Simulation summary

According to r²SCAN, Zn6Se5O [Pm, no. 6] has a conduction-band effective mass of 0.12 mₑ.